First-principles data

An O atom (bonded to 2 In and 1 Ga; 2.65 Å from the defect) at interstitial H (charge +1; as a hydroxyl; nearest metals In at 2.4 Å, In at 2.6 Å, Ga at 2.6 Å, Ga at 2.6 Å and Zn at 2.7 Å) in amorphous In-Ga-Zn-O (In:Ga:Zn = 3:2:1) was studied in LAK on r2SCAN geometries (remark: such values missed their lab check; a learned potential made the glass), where its ¹⁷O NMR quadrupolar coupling parameter C_Q equals 4.97 MHz. An O atom (bonded to 3 Ga; 3.11 Å from the defect) at an O vacancy (charge +2; the missing O was bonded to 3 Ga; nearest metals Ga at 2.1 Å, Ga at 2.4 Å, Ga at 3.0 Å, Ga at 3.2 Å and Ga at 3.5 Å) in amorphous Ga2O3 was studied in HSE06 on r2SCAN geometries (remark: such values missed their lab check; a learned potential made the glass; the structure isn't a minimum in HSE06; includes a lasting rearrangement of the glass), where its ¹⁷O NMR quadrupolar coupling parameter C_Q equals 6.01 MHz. An O atom (neighbours Ga at 1.79 Å (which has 4 O), In at 2.08 Å (5 O), In at 2.17 Å (6 O); 2.7 Å from the defect) at an O vacancy holding one H (charge +1; as H on metal; the missing O was bonded to 2 In and 1 Ga; nearest metals In at 2.0 Å, In at 2.2 Å, Ga at 2.9 Å, In at 3.3 Å and In at 3.9 Å) in amorphous In-Ga-Zn-O (In:Ga:Zn = 4:1:1) was studied in HSE06 on r2SCAN geometries (remark: such values missed their lab check; a learned potential made the glass; includes a lasting rearrangement of the glass), where its ¹⁷O NMR quadrupolar coupling parameter C_Q equals -4.00 MHz and its EFG asymmetry parameter η equals 0.68. Within r2SCAN, an O atom (bonded to 1 Ga and 3 Zn; 2.77 Å from the defect) at interstitial H (charge +1; as a hydroxyl; nearest metals Ga at 2.4 Å, Zn at 2.5 Å, Zn at 2.6 Å, Zn at 2.8 Å and Ga at 2.9 Å) in amorphous In-Ga-Zn oxide (In:Ga:Zn = 1:1:2) (remark: such values missed their lab check; a learned potential made the glass) is found to have a ¹⁷O NMR quadrupolar coupling parameter C_Q of -3.15 MHz and an EFG asymmetry parameter η of 0.85. Within r2SCAN, an O atom (bonded to 1 In and 2 Zn at 1.87 to 2.00 Å) in amorphous In-Ga-Zn oxide (In:Ga:Zn = 3:1:2) (defect-free, quenched sample 5) (remark: such values missed their lab check; a learned potential made the glass) is found to have a ¹⁷O NMR quadrupolar coupling parameter C_Q of 3.96 MHz and an EFG asymmetry parameter η of 0.25. An O atom (bonded to 1 In and 3 Zn; 2.57 Å from the defect) at an O vacancy holding one H (charge +1; as H on metal; the missing O was bonded to 1 In and 3 Zn; nearest metals Zn at 1.9 Å, Zn at 2.0 Å, In at 2.4 Å, Zn at 2.8 Å and Zn at 3.1 Å) in In-Zn-O in the amorphous phase (In:Zn at. ratio 1:5) was studied in LAK on r2SCAN geometries (remark: such values missed their lab check; a learned potential made the glass; the sign means little, as η is near 1), where its ¹⁷O NMR quadrupolar coupling parameter C_Q equals 2.42 MHz. An O atom (of a hydroxyl; neighbours Ga at 1.90 Å (which has 4 O), Ga at 1.96 Å (4 O); H at 0.991 Å; 0.99 Å from the defect) at interstitial H (charge -1; as a hydroxyl; nearest metals Ga at 2.4 Å, Ga at 2.5 Å, Ga at 2.5 Å, Ga at 2.7 Å and In at 3.3 Å) in amorphous In-Ga-Zn-O (In:Ga:Zn = 1:3:2) was studied in r2SCAN (remark: such values missed their lab check; a learned potential made the glass; it may ionize in a larger cell; metals trap two of the electrons, and in HSE06 such forms are almost never as stable as charge +1), where its ¹⁷O NMR quadrupolar coupling parameter C_Q equals 6.53 MHz and its EFG asymmetry parameter η equals 0.41. Within HSE06 on r2SCAN geometries, an O atom (bonded to 1 In and 3 Ga; 2.88 Å from the defect) at interstitial H (charge +1; as a hydroxyl; nearest metals In at 2.5 Å, In at 2.7 Å, Ga at 2.7 Å, Ga at 2.9 Å and In at 3.1 Å) in amorphous InGaZnO4 (remark: such values missed their lab check; a learned potential made the glass) is found to have a ¹⁷O NMR quadrupolar coupling parameter C_Q of -2.41 MHz. Within HSE06 on r2SCAN geometries, an O atom (bonded to 1 In and 2 Ga; 2.84 Å from the defect) at interstitial H (charge -1; as H on metal; nearest metals Zn at 1.7 Å, In at 2.0 Å, Ga at 2.5 Å, Zn at 3.0 Å and In at 3.1 Å) in amorphous In-Ga-Zn-O (In:Ga:Zn = 4:2:3) (remark: such values missed their lab check; a learned potential made the glass; usually not the lowest form at this charge; includes a lasting rearrangement of the glass) is found to have a ¹⁷O NMR quadrupolar coupling parameter C_Q of 5.24 MHz. An O atom (bonded to 3 In and 1 Ga at 1.92 to 2.42 Å) in In-Ga-O in the amorphous phase (In:Ga at. ratio 1:1) (no defects, quench #1) was studied in r2SCAN (remark: such values missed their lab check; a learned potential made the glass), where its ¹⁷O NMR quadrupolar coupling parameter C_Q equals -3.78 MHz and its EFG asymmetry parameter η equals 0.30. Within r2SCAN with semicore states, an O atom (bonded to 2 Ga and 1 Zn at 1.84 to 1.97 Å) in amorphous In-Ga-Zn oxide (In:Ga:Zn = 2:1:1) (defect-free, quenched sample 1) (remark: such values missed their lab check; a learned potential made the glass) is found to have a ¹⁷O NMR quadrupolar coupling parameter C_Q of 3.81 MHz. Within LAK on r2SCAN geometries, an O atom (bonded to 2 In and 2 Zn; to 2 In and 1 Zn without the defect; 2.41 Å from the defect) at interstitial H (charge -1; as a hydroxyl; nearest metals Zn at 2.5 Å, In at 2.5 Å, Zn at 2.6 Å, Zn at 2.6 Å and In at 2.7 Å) in amorphous In-Ga-Zn-O (In:Ga:Zn = 1:1:4) (remark: such values missed their lab check; a learned potential made the glass; it may ionize in a larger cell; metals trap two of the electrons, and in HSE06 such forms are almost never as stable as charge +1; includes a lasting rearrangement of the glass; the sign means little, as η is near 1) is found to have a ¹⁷O NMR quadrupolar coupling parameter C_Q of 1.63 MHz. Within HSE06 on r2SCAN geometries, an O atom (bonded to 1 Ga and 3 Zn at 1.95 to 2.15 Å) in Ga-Zn-O in the amorphous phase (Ga:Zn at. ratio 1:1) (no defects, quench #1) (remark: such values missed their lab check; a learned potential made the glass) is found to have a ¹⁷O NMR quadrupolar coupling parameter C_Q of -2.03 MHz. Within HSE06 on r2SCAN geometries, an O atom (bonded to 2 Ga and 1 Zn; 2.72 Å from the defect) at an O vacancy holding two H (charge +2; as one H on metal and a hydroxyl; the missing O was bonded to 1 Ga and 3 Zn; nearest metals Ga at 1.9 Å, Zn at 1.9 Å, Zn at 2.1 Å, Zn at 2.8 Å and Zn at 3.3 Å) in amorphous Ga-Zn oxide (Ga:Zn = 1:2) (remark: such values missed their lab check; a learned potential made the glass) is found to have a ¹⁷O NMR quadrupolar coupling parameter C_Q of 5.13 MHz. Within HSE06 on r2SCAN geometries, an O atom (bonded to 4 Zn; 3.54 Å from the defect) at an O vacancy holding one H (charge +1; as H on metal; the missing O was bonded to 1 In and 3 Zn; nearest metals In at 1.9 Å, Zn at 2.0 Å, Zn at 2.0 Å, Zn at 2.3 Å and Zn at 3.4 Å) in In-Zn-O in the amorphous phase (In:Zn at. ratio 1:3) (remark: such values missed their lab check; a learned potential made the glass; includes a lasting rearrangement of the glass; the sign means little, as η is near 1) is found to have a ¹⁷O NMR quadrupolar coupling parameter C_Q of 3.43 MHz. Within LAK on r2SCAN geometries, an O atom (bonded to 3 In; 3.58 Å from the defect) at interstitial H (charge -1; as a hydroxyl; nearest metals Ga at 2.4 Å, In at 2.6 Å, Ga at 2.6 Å, In at 3.0 Å and Zn at 3.1 Å) in amorphous In-Ga-Zn-O (In:Ga:Zn = 2:3:1) (remark: such values missed their lab check; a learned potential made the glass; metals trap two of the electrons, and in HSE06 such forms are almost never as stable as charge +1) is found to have a ¹⁷O NMR quadrupolar coupling parameter C_Q of 3.18 MHz. Within LAK on r2SCAN geometries, an O atom (bonded to 3 Ga at 1.87 to 1.97 Å) in In-Ga-O in the amorphous phase (In:Ga at. ratio 1:5) (no defects, quench #1) (remark: such values missed their lab check; a learned potential made the glass) is found to have a ¹⁷O NMR quadrupolar coupling parameter C_Q of 5.38 MHz. An O atom (bonded to 3 Ga; 2.86 Å from the defect) (the higher in coupling of 2 such) at interstitial H (charge +1; as a hydroxyl; nearest metals Ga at 2.4 Å, Ga at 2.6 Å, Ga at 2.6 Å, Ga at 2.8 Å and Ga at 3.4 Å) in Ga-Zn-O in the amorphous phase (Ga:Zn at. ratio 5:1) was studied in LAK on r2SCAN geometries (remark: such values missed their lab check; a learned potential made the glass; includes a lasting rearrangement of the glass), where its ¹⁷O NMR quadrupolar coupling parameter C_Q equals 5.96 MHz. An O atom (bonded to 3 In at 2.06 to 2.15 Å) (the higher in coupling of 2 such) in amorphous In-Ga-Zn oxide (In:Ga:Zn = 3:1:1) (defect-free, quenched sample 1) was studied in r2SCAN with semicore states (remark: such values missed their lab check; a learned potential made the glass), where its ¹⁷O NMR quadrupolar coupling parameter C_Q equals 4.18 MHz. An O atom (bonded to 1 In and 3 Zn; 3.91 Å from the defect) at an O vacancy holding one H (charge +1; as H on metal; the missing O was bonded to 2 In and 2 Zn; nearest metals Zn at 2.2 Å, In at 2.2 Å, Zn at 2.6 Å, Zn at 2.6 Å and In at 2.7 Å) in amorphous In-Ga-Zn oxide (In:Ga:Zn = 5:1:6) was studied in LAK on r2SCAN geometries (remark: such values missed their lab check; a learned potential made the glass), where its ¹⁷O NMR quadrupolar coupling parameter C_Q equals 2.43 MHz. Within HSE06 on r2SCAN geometries, an O atom (bonded to 2 In, 1 Ga and 1 Zn at 1.86 to 2.26 Å) in amorphous In-Ga-Zn-O (In:Ga:Zn = 5:1:3) (no defects, quench #1) (remark: such values missed their lab check; a learned potential made the glass) is found to have a ¹⁷O NMR quadrupolar coupling parameter C_Q of 2.93 MHz. Within LAK on r2SCAN geometries, an O atom (bonded to 1 In, 2 Ga and 1 Zn; 2.52 Å from the defect) at interstitial H (charge +1; as a hydroxyl; nearest metals Ga at 2.4 Å, In at 2.5 Å, Ga at 2.5 Å, Zn at 2.6 Å and Ga at 2.9 Å) in amorphous In-Ga-Zn-O (In:Ga:Zn = 2:2:1) (remark: such values missed their lab check; a learned potential made the glass) is found to have a ¹⁷O NMR quadrupolar coupling parameter C_Q of -3.08 MHz. Within HSE06 on r2SCAN geometries, an O atom (bonded to 3 In and 1 Zn; 2.82 Å from the defect) at an O vacancy holding one H (charge +1; as H on metal; the missing O was bonded to 4 In; nearest metals In at 2.2 Å, In at 2.3 Å, In at 2.5 Å, In at 2.7 Å and Zn at 2.9 Å) in In-Zn-O in the amorphous phase (In:Zn at. ratio 5:1) (remark: such values missed their lab check; a learned potential made the glass; the sign means little, as η is near 1) is found to have a ¹⁷O NMR quadrupolar coupling parameter C_Q of -2.04 MHz. Within HSE06 on r2SCAN geometries, an O atom (bonded to 2 In and 2 Zn; 2.47 Å from the defect) at interstitial H (charge -1; as a hydroxyl; nearest metals In at 2.6 Å, Zn at 2.6 Å, In at 2.6 Å, Zn at 2.7 Å and In at 2.9 Å) in In-Zn-O in the amorphous phase (In:Zn at. ratio 1:1) (remark: such values missed their lab check; a learned potential made the glass; it may ionize in a larger cell; metals trap two of the electrons, and in HSE06 such forms are almost never as stable as charge +1) is found to have a ¹⁷O NMR quadrupolar coupling parameter C_Q of 2.94 MHz.